Calculated properties

r2SCAN+rVV10 predicts that HfO2, tetragonal, S.G. P42/nmc, 37.5% of cation sites occupied by Sn (σ = 0, single SQS configuration, Hf20Sn12O64) (remark: not checked against measurements; the tetragonal cell is distorted, and is tetragonal only on average) has a mean optical permittivity of 4.60.
DLPNO-CCSD(T)/CBS//B3LYP-D4 plus ωB97M-V/SMD solvation predicts that the aqueous oxidation of the Si-B bond of SiH2(OH)-BH3⁻ (a cluster model of boron-doped silicon) by H2O2 (microsolvated by 3 additional waters, 1 mol/L etchant, concerted oxidation) (remark: this method missed its lab check; the change with temperature is unreliable; B3LYP-D4 and ωB97M-V disagree, so the saddle may be misplaced) has a log10 of the Eyring rate per bond in s⁻¹ (80 °C, 1 mol/L of etchant) of -7.0.
ωB97M-V/C-PCM//B3LYP-D4 gives the wet-etch step in which aqueous OH⁻ cleaves SiH3-H at the Si-H bond (explicit solvation by 3 further H2O, 1 mol dm⁻³ etchant, by an associative mechanism) (remark: this method missed its lab check) a Gibbs energy of the reactant complex relative to the separated reactants (25 °C) of 32.6 kJ/mol, a Gibbs energy of the first transition state relative to the separated reactants (Si-O forms, 25 °C) of 46.1 kJ/mol, a Gibbs energy of the first intermediate relative to the separated reactants (adduct, 25 °C) of 28.1 kJ/mol, a Gibbs energy of the second transition state relative to the separated reactants (Si-H breaks, 25 °C) of 63.8 kJ/mol, a Gibbs energy of the second intermediate relative to the separated reactants (with the bond broken and a new group on the center, 25 °C) of 40.8 kJ/mol and a Gibbs energy of the third transition state relative to the separated reactants (H transfer, 25 °C) of 46.2 kJ/mol.
HSE06 ΔSCF on r2SCAN+rVV10 geometries predicts that a Mg atom (in HMgO; bonded to O, and to 3 O of the surface) of the adsorbed product of the step O-Mg(C5H5)* + H2O → O-Mg(OH)* + CpH (earlier: MgCp2 binds at O-H and loses Cp as CpH) on α-cristobalite SiO2 (101) with silanol number αOH = 4.9 nm⁻² (single silanols) (adsorbate coverage of 0.61 per nm²) (remark: its lab check passed, but had no case like this; its calibration, in a metal, may not carry over; the product may have lower forms) has a core-level Mg 2p3/2 binding energy (from the vacuum level of the adsorbate-free surface, calibrated to one measured line) of 56.84 eV.
detailed balance with unit sticking on rev-vdW-DF2 predicts that HCOOH adsorbed on the Ir(211) surface (remark: this method missed its lab check on binding energies) has a log10 of the desorption rate constant in s⁻¹ (200 °C) of 5.1, a log10 of the desorption rate constant in s⁻¹ (300 °C) of 7.1 and a log10 of the desorption rate constant in s⁻¹ (400 °C) of 8.4.
HSE06 (relaxed in HSE06) gives the O-site F dopant in amorphous InGaZnO (In/Ga/Zn = 2/1/1) (O site originally coordinated by Ga (1.87 Å) and two In (2.05 and 2.14 Å)) (remark: a learned potential made the glass; not checked against measurements; one site in one model; includes a lasting rearrangement of the glass) a transition level below conduction band (+1/-1) of -0.40 eV.
LAK on r2SCAN geometries predicts that an H atom (neighbours Zn at 1.75 Å (which has 3 O), In at 1.92 Å (5 O); nearest O at 2.75 and 2.77 Å) at an O vacancy holding one H (charge +1; as H on metal; the missing O was bonded to 3 In and 1 Zn; nearest metals Zn at 2.0 Å, In at 2.0 Å, In at 2.7 Å, In at 3.1 Å and Ga at 3.3 Å) in amorphous InGaZnO4 generated with a cooling rate of 3 K/ps (remark: such values missed their lab check, which had only other elements; a learned potential made the glass) has a quadrupole coupling C_Q of ²H of 0.060 MHz and a field-gradient asymmetry η of 0.07.
CCSD(T) with measured sublimation enthalpies predicts that the reaction RuO4(g) + 4/5 Si2H6(g) → Ru(s) + 8/5 SiO(g) + 12/5 H2O(g) has a reaction enthalpy at 298 K of -6.10 eV.
r2SCAN+rVV10 predicts that the reaction Si-N + H2 → Si-H + H-N of one molecule with one Si-N bond in amorphous SiOCN with 11% H (modelled as Si40O40N18C10H14) (at one 1.77 Å bond picked as typical, with the attacked Si bonded to 1 O, 2 N and 1 C, and the leaving N to 3 Si at angles of 107° and 122° to the bond) (remark: the glass is a bond-switching model) has a zero-point correction to the energy of the molecule beside the bond before it reacts (relative to the free gas and the empty glass) of 0.18 eV.
detailed balance with unit sticking on r2SCAN+rVV10//rev-vdW-DF2 predicts that C2H4 adsorbed on Mo(321) (remark: the same calculation in rev-vdW-DF2 missed its lab check on binding energies) has a log10 of the desorption rate constant in s⁻¹ (200 °C) of -5.3, a log10 of the desorption rate constant in s⁻¹ (300 °C) of -1.4 and a log10 of the desorption rate constant in s⁻¹ (400 °C) of 1.4.
r2SCAN+rVV10//rev-vdW-DF2 predicts that an adlayer of CH3C on the Al termination of Al3Ta(110) (in-plane cell area 1.4 nm²) (remark: not checked against measurements; may be too high, as it was run without spin) has a mean formation energy per adsorbate (0.7 per nm², against CH4(g) and H2(g)) of 2.35 eV, a mean formation energy per adsorbate (2.9 per nm², against CH4(g) and H2(g)) of 2.34 eV, a mean formation energy per adsorbate (4.3 per nm², against CH4(g) and H2(g)) of 2.34 eV and a mean formation energy per adsorbate (5.7 per nm², against CH4(g) and H2(g)) of 2.50 eV.
RPBE//rev-vdW-DF2 gives bond scission in HCOOH* to give HCO* and OH* on Rh(111) with a pre-existing CH2CHCH2 adlayer of density 3.0 nm⁻² (in-plane cell area 1.01 nm²) (remark: the reactant is unbound in this method, so this means little) an activation barrier from the adsorbed reactant of 0.59 eV.
r2SCAN+rVV10 predicts that a vacancy of S beside a vacancy of S across the layer in free-standing monolayer GeS (puckered) (remark: depends on the cell's size; not checked against measurements) has a binding energy (positive if they attract) (between neutral defects) of 0.44 eV.
B2GP-PLYP-D3(BJ)//ωB97X-D3(BJ) predicts that the dissociative (e,2e) reaction of gas-phase AuBr2 leading to neutral AuBr and the Br⁺ ion (remark: not checked against measurements) has a thermochemical threshold energy at 0 K of 13.86 eV.
HSE predicts that Be_C in 4H-silicon carbide (cubic-like C lattice site (k), N↑ − N↓ = 2 at charge +2 and 3 at charge +1 (moments in μB), local-minimum but not lowest-energy structure at charge +2) (remark: it has rearranged away from the named sites; one charge is never the lowest (negative U); one vibration describes it poorly; such values missed their lab check) has a Huang Rhys factor (charge +2, from the geometry of charge +1) of 20, an effective phonon energy (charge +2, along the +2/+1 configuration coordinate) of 51 meV, a Huang Rhys factor (charge +1, from the geometry of charge +2) of 15, an effective phonon energy (charge +1, along the +2/+1 configuration coordinate) of 75 meV and an emission width at 0 K (electron capture at charge +2) of 0.29 eV.
PBEsol ΔSCF on r2SCAN geometries gives Al on Si's site next to interstitial Li in diamond cubic Si in Fd-3m (charge 0, atom: Li with 1 Al at 2.44 Å and 9 Si at 2.48 to 2.78 Å, part of the defect) (remark: such values missed their lab check, which had only other elements; one k-point can split like atoms by about 0.3 eV) a core-level Li 1s binding-energy shift (relative to interstitial Li at charge +1) of -0.48 eV.